First-principles data

ZrNbRu2 (space group P4/mmm), neutral Nb_{Ru} center, 32-atom supercell, referenced to the pure elements | PBEsol | formation energy 0.0 eV
MgLaSn (space group I4/mmm), neutral O_{i} center, 30-atom supercell, referenced to the pure elements | SevenNet-l3i5 (machine-learned potential) | formation energy -5.5 eV
In6P4AsSb (space group C2), neutral In_{i} center, 36-atom supercell, referenced to the pure elements | MACE-MPA-0 (machine-learned potential) | formation energy 2.2 eV
In6Al7 (space group R-3m), neutral Al vacancy (6-fold site), 26-atom cell, Al-rich | mBEEF (remark: doubtful: it includes the strain energy of another functional's geometry) | formation energy 0.5 eV
La2Mn3RhP4 (space group P-4m2), neutral P vacancy (next to 4 Mn), 30-atom cell, from the pure elements | MACE-MPA-0 (machine-learned potential) | formation energy 3.3 eV
Rh3CoAl4 (space group P4/mmm), neutral Al vacancy (8-fold site), 32-atom cell, from the pure elements | HSE06 (remark: doubtful: it includes the strain energy of another functional's geometry) | formation energy 3.2 eV
Ca2Ni4ZnP3 (space group P-4m2), neutral Vac_{P} center (5-fold site), 30-atom supercell, referenced to the pure elements | HSE06 (remark: doubtful: it includes the strain energy of another functional's geometry) | formation energy 2.7 eV
Mn4SnO8 (space group C2/m), neutral Vac_{O} center (site 2 of 3), 26-atom supercell, referenced to the pure elements | LAK (remark: not the ground state; doubtful: it includes the strain energy of another functional's geometry) | formation energy 3.9 eV
Ca5P3H (space group P63/mcm), neutral Ca interstitial, 36-atom cell, from the pure elements | SevenNet-l3i5 (machine-learned potential) | formation energy 1.7 eV
IrSn4 (space group C2/m), neutral H_{i} center, iridium-rich, 30 atoms/cell | PET-MAD-S 1.6 (machine-learned potential) | formation energy 0.5 eV
ordered CdS0.375Se0.625 (space group P3m1), neutral Vac_{S} center (site 3 of 3), 48-atom supercell, referenced to the pure elements | PBEsol | formation energy 2.8 eV
Ca3MgPd8 (space group Cm), neutral Mg_{Pd} center (site 3 of 4), 36-atom supercell, referenced to the pure elements | rev-vdW-DF2 (remark: doubtful: it includes the strain energy of another functional's geometry) | formation energy 0.0 eV
YAlN2 (space group P-4m2), neutral Y_{Al} center, 32-atom supercell, referenced to the pure elements | r2SCAN | formation energy -0.8 eV
cubic Laves phase LaAl2 (space group Fd-3m), neutral La vacancy, 24-atom cell, Al-rich | PBEsol | formation energy 0.6 eV
TiNbZnSn (space group Pmmm), neutral Sn_{Ti} center, 32-atom supercell, referenced to the pure elements | PBEsol | formation energy 1.5 eV
Cd4S3Se (space group Pm), neutral Cd vacancy (site 4 of 4), 32-atom cell, from the pure elements | r2SCAN | formation energy 4.5 eV
Pb5CdS3Se3 (space group Pmm2), neutral Li_{i} center, 24-atom supercell, referenced to the pure elements | PBEsol | formation energy -0.3 eV
InGaAl4As6 (space group P3m1), neutral As-on-In antisite, 48-atom cell, from the pure elements | MACE-MPA-0 (machine-learned potential) | formation energy 1.1 eV
LiBaOH (space group P4/nmm), neutral Vac_{H} center, 32-atom supercell, referenced to the pure elements | N12 (remark: doubtful: it includes the strain energy of another functional's geometry) | formation energy 1.1 eV
Sc6InS4 (space group P21/m), neutral Vac_{Sc} center (3-fold site), 44-atom supercell, referenced to the pure elements | HSE06 (remark: doubtful: it includes the strain energy of another functional's geometry) | formation energy 1.7 eV
WMo5N3 (space group P3m1), neutral Mo-on-W antisite, 36-atom cell, from the pure elements | HSE06 (remark: doubtful: it includes the strain energy of another functional's geometry) | formation energy -0.2 eV
Sc4Al3N7 (space group Cm), neutral N vacancy (site 3 of 7), 42-atom cell, from the pure elements | HSE06 (remark: doubtful: it includes the strain energy of another functional's geometry) | formation energy 4.0 eV
Ga5P4Sb (space group Cm), neutral P vacancy (site 3 of 4), 30-atom cell, from the pure elements | PET-OMAD-S (machine-learned potential) | formation energy 3.2 eV
Pb4Cd3SnSe8 (space group Pm), neutral Li_{i} center, 32-atom supercell, referenced to the pure elements | LDA (remark: doubtful: it includes the strain energy of another functional's geometry) | formation energy -0.9 eV
SrPdPO5 (space group C2/c), neutral O vacancy (site 3 of 3), 32-atom cell, from the pure elements | HSE06 (remark: doubtful: it includes the strain energy of another functional's geometry) | formation energy 3.7 eV
In3Ga4As7 (space group R3), neutral In_{i} center, 28-atom supercell, referenced to the pure elements | MACE-MPA-0+D3(BJ) (machine-learned potential) | formation energy 2.1 eV
Mg2Sc2Pd (space group I4/mmm), neutral Mg_{Pd} center, 25-atom supercell, referenced to the pure elements | PET-OMAD-S (machine-learned potential) | formation energy 1.8 eV
Ru2NiAgAl6 (space group Amm2), neutral Ni_{Ru} center (next to 9 Al, 1 Ni and 4 Ru), 30-atom supercell, referenced to the pure elements | PBEsol | formation energy 1.0 eV
Ti2Pt3Pd3 (space group P63/mmc), neutral Pt_{Pd} center, 48-atom supercell, referenced to the pure elements | vdW-DF2 (remark: doubtful: it includes the strain energy of another functional's geometry) | formation energy -0.1 eV
TiAuIn2 (space group P4/mmm), neutral Ti vacancy, 32-atom cell, from the pure elements | r2SCAN | formation energy 0.8 eV
Ti3AlN2 (space group P63/mmc), neutral N vacancy, 48-atom cell, from the pure elements | PBEsol | formation energy 3.8 eV
In4Ga3Sb7 (space group Imm2), neutral Ga vacancy (site 3 of 3), 28-atom cell, from the pure elements | PBEsol | formation energy 2.1 eV